{"compound": "a-InGaZnO₄ (cooling rate 3 K/ps)", "system": "O atom (bonded to 1 In and 2 Ga; 3.50 Å from the defect) at an O vacancy holding two H (charge 0; as two H on metals; the missing O was bonded to 2 In and 1 Zn; nearest metals In at 2.0 Å, In at 2.1 Å, Zn at 2.2 Å, Ga at 2.9 Å and Zn at 3.3 Å)", "method": "LAK on r²SCAN geometries", "remark": "such values missed their lab check; a learned potential made the glass", "¹⁷O quadrupolar coupling constant C_Q [MHz]": 4.65}